Compound & Symmetry & System & Theory & Remark & Substitution energy [eV] \\
\hline
ordered BeSe0.25Te0.75 & P-4m2 & P_Se, substituted fraction x = 1/8 & SevenNet-0 (machine-learned potential) & - & 1.11 \\
BaMgPdZn & R3m & In_Mg, substituted fraction x = 1/8 & PET-MAD-S 1.6 (machine-learned potential) & - & -0.28 \\
WC-type TeZr & - & W_Zr, substituted fraction x = 1/18 & r2SCAN-L & doubtful: it includes the strain energy of another functional's geometry & 4.31 \\
BiNa2O4Sb & C2 & F_O (3-fold site), substituted fraction x = 1/16 & DFT (r2SCAN) & - & -0.47 \\
BiFr3 & Fm-3m & Ge_Bi, substituted fraction x = 1/8 & DFT (r2SCAN) & - & 2.53 \\
1T-Se2Ti & - & Mo_Ti, substituted fraction x = 1/9 & rVV10 & - & 2.39 \\
Cd4S4TeZn & R3m & Au_Cd (site 4 of 4), substituted fraction x = 1/16 & SevenNet-l3i5 (machine-learned potential) & - & 1.90 \\
InAlAsSb & P3m1 & Sn substituting for In (next to 1 As and 3 Sb), 1 in 8 & BEEF-vdW & doubtful & 0.59 \\
Hf2Ni2AlSb & Fdd2 & Nb substituting for Hf, 1 in 8 & PET-MAD-S 1.6 (machine-learned potential) & - & 1.04 \\
Cu2O4SnZn & Pmm2 & In_Cu (site 1 of 2), substituted fraction x = 1/8 & rVV10 & doubtful & -1.26 \\
AuCuIn2Te4 & I-4 & Cd substituting for Au, 1 in 5 & DFT (PBEsol) & doubtful & -0.27 \\
Cu2ZnGeTe4 & I-42m & Hg substituting for Cu, 1 in 8 & DFT (r2SCAN) & - & 0.55 \\
Co2AsTe2 & - & Sn substituting for As in a sheet, 1 in 7 & mBEEF & doubtful: it includes the strain energy of another functional's geometry & 0.77 \\
Cr4Al3 & I4/mmm & Ga substituting for Al (next to 8 Al and 6 Cr), 1 in 15 & SCAN+rVV10 & doubtful: it includes the strain energy of another functional's geometry & 0.25 \\
LaMgNO & Pmc21 & Al_Mg, substituted fraction x = 1/8 & DFT (LDA) & doubtful: it includes the strain energy of another functional's geometry & -0.46 \\
Ni2Si3 & P63/mmc & Pt_Ni, substituted fraction x = 1/12 & SevenNet-l3i5 (machine-learned potential) & - & -0.20 \\